First-principles data

Li₃Os₃PdO₈ [R3̄m, No. 166] by SCAN => N(E) within ~0.4 eV of EF 0.277 states/eV per atom, spin polarization around the Fermi energy -90.33 %, largest on-site spin moment 1.112 μ_B
ordered NaCrP₀.₂₅As₀.₇₅ [Pmm2, No. 25], under uniaxial strain of +1.6% in the [001] direction by GGA-PBE => N(E) within ~0.4 eV of EF 0.524 states/eV per atom, spin polarization around the Fermi energy -10.95 %, largest on-site spin moment 2.277 μ_B
ordered NbS₀.₅SeTe₀.₅ [P3m1, No. 156], ordering with P3m1 symmetry, 8% of pairs unlike by SCAN => N(E) within ~0.4 eV of EF 0.736 states/eV per atom
NbW₃Se₈ [Pmm2, No. 25], under uniaxial strain of +1.2% in the [100] direction by rev-vdW-DF2 => N(E) within ~0.4 eV of EF 0.260 states/eV per atom
Zr3CN2 [C2/m], C2/m order with 44% unlike pairs by vdW-DF-cx => N(E) within ~0.4 eV of EF 0.282 states/eV per atom
TiSn₂PtS₈ [P2/m, No. 10] by LDA => N(E) within ~0.4 eV of EF 0.194 states/eV per atom
ordered Pb₂CdSe₂Te₀.₅S₀.₅ [Amm2, No. 38] by r²SCAN (remark: doubtful) => N(E) within ~0.4 eV of EF 0.032 states/eV per atom
Mo₃ReS₅Se₃ [P3m1, No. 156] by r2SCAN+D3(BJ)-ATM => N(E) within ~0.4 eV of EF 0.185 states/eV per atom, spin polarization around the Fermi energy 43.72 %, largest on-site spin moment 0.531 μ_B
Ta2W2Se5Te3 [P3m1], -2.25% biaxial strain in the (0001) plane by r²SCAN (remark: doubtful: the average over energy may be far from the value at the Fermi level itself, and can even change the other way) => N(E) within ~0.4 eV of EF 0.433 states/eV per atom
Ta₄BC [I422, No. 97] by MS2 => N(E) within ~0.4 eV of EF 0.427 states/eV per atom
Te (tellurium) [C2/m, No. 12], P = 4 GPa by r²SCAN => N(E) within ~0.4 eV of EF 0.516 states/eV per atom, H − H(Pm3̄m) -5.50 meV atom⁻¹
PtGe (platinum monogermanide) [P2₁3, No. 198] by r²SCAN => N(E) within ~0.4 eV of EF 0.279 states/eV per atom, maximum zone-centre vibrational frequency of the computational cell 183.7 cm⁻¹